GGA-PBEsol predicts that Mg3Hg2ZnSe6 (space group P3m1) (remark: doubtful) has a lattice thermal conductivity at 300 K, averaged over x, y and z of 1.707 W m⁻¹ K⁻¹, a κ_lat ⊥ c at 300 K of 2.271 W m⁻¹ K⁻¹, a lattice contribution to the c-axis thermal conductivity at 300 K of 0.578 W m⁻¹ K⁻¹ and an average κ_L at 300 K (isotopically pure) of 1.748 W m⁻¹ K⁻¹.

PET-OMat-S (machine-learned potential) gives RuAl3 (space group P4/nmm) a formation energy per atom of -0.43 eV per atom.

r2SCAN+D3(BJ) predicts that ZnBiI (space group Cmcm) (-1.6% [001] uniaxial strain) has an E_strain of 1.183 meV/atom and a stress along the uniaxial loading direction (positive for tension) of -0.671 GPa.

GGA-PBEsol predicts that Na2HgSiSSe3 (space group Cm) (remark: doubtful) has a m_h* (harmonic average over directions) of 0.880 m0.

r²SCAN gives Ca2PdPtN2 (space group Pmmm) an average DOS within approximately ±0.2 eV of the Fermi level of 0.382 states/eV per atom, a direction-averaged Drude plasma frequency of 4.634 eV and a ⟨ρλ⟩ (orientational average) of 14.75 10⁻¹⁶ Ω m².

HSE predicts that CsRb5Au2Br4 (space group C2/m) ((001) in-plane biaxial strain of -0.5%) has a calculated E_gap of 3.76 eV.

HISS gives HfNiCuIn (space group F-43m) an average DOS within approximately ±0.2 eV of the Fermi level of 0.269 states/eV per atom and a mean carrier speed at the Fermi energy of 6.339 10⁵ m/s.

PET-OMat-S (machine-learned potential) gives Ca4Pt (space group P2/m) a lowest optical phonon frequency at Γ (imaginary shown as negative) of 66.09 cm⁻¹.